Simulation summary

With r2SCAN+rVV10, we obtain for 1L MoSSe (S side down) supported on WSi2(110) an unrelaxed work of separation W_sep of 1.02 J/m², a sheet-to-surface distance of 2.62 angstrom, a WF of the contact of 4.30 eV and a vacuum level change (sheet-covered minus bare surface) of -0.195 eV.